Calculated properties

Crystal  Space group  Method  Result
BaZn2Ga6  P4/mmm  r2SCAN meta-GGA  plasma frequency 7.11 eV; rms Fermi velocity 11.5 ×10⁵ m/s; resistivity times mean free path 11.9 ×10⁻¹⁶ Ω m²; lowest plasma frequency 3.29 eV; highest plasma frequency 8.39 eV; resistivity times mean free path along best axis 8.78 ×10⁻¹⁶ Ω m²
Ir4RhLa8  R-3m  r2SCAN meta-GGA  plasma frequency 2.79 eV; rms Fermi velocity 3.67 ×10⁵ m/s; resistivity times mean free path 25.1 ×10⁻¹⁶ Ω m²; lowest plasma frequency 2.55 eV; highest plasma frequency 2.91 eV; resistivity times mean free path along best axis 23.8 ×10⁻¹⁶ Ω m²
MnPd4Sb  C2/m  r2SCAN meta-GGA  plasma frequency 4.16 eV; rms Fermi velocity 5.30 ×10⁵ m/s; resistivity times mean free path 16.2 ×10⁻¹⁶ Ω m²; lowest plasma frequency 3.93 eV; highest plasma frequency 4.55 eV; resistivity times mean free path along best axis 14.0 ×10⁻¹⁶ Ω m²
Ba4GdPt3O12  C2/m  r2SCAN meta-GGA  plasma frequency 0.71 eV; rms Fermi velocity 0.96 ×10⁵ m/s; resistivity times mean free path 100 ×10⁻¹⁶ Ω m²; lowest plasma frequency 0.52 eV; highest plasma frequency 0.98 eV; resistivity times mean free path along best axis 56.6 ×10⁻¹⁶ Ω m²
CaIn15Sn4  P4/mmm  r2SCAN meta-GGA  plasma frequency 5.82 eV; rms Fermi velocity 8.36 ×10⁵ m/s; resistivity times mean free path 13.2 ×10⁻¹⁶ Ω m²; lowest plasma frequency 5.33 eV; highest plasma frequency 6.05 eV; resistivity times mean free path along best axis 12.1 ×10⁻¹⁶ Ω m²
PtRuScY  F-43m  r2SCAN meta-GGA  plasma frequency 4.36 eV; rms Fermi velocity 6.20 ×10⁵ m/s; resistivity times mean free path 17.0 ×10⁻¹⁶ Ω m²
LaYRuPd  F-43m  r2SCAN meta-GGA  plasma frequency 3.54 eV; rms Fermi velocity 3.93 ×10⁵ m/s; resistivity times mean free path 17.5 ×10⁻¹⁶ Ω m²
Zn17MgCa  R3m  r2SCAN meta-GGA  plasma frequency 5.10 eV; rms Fermi velocity 7.50 ×10⁵ m/s; resistivity times mean free path 15.1 ×10⁻¹⁶ Ω m²; lowest plasma frequency 5.00 eV; highest plasma frequency 5.14 eV; resistivity times mean free path along best axis 15.0 ×10⁻¹⁶ Ω m²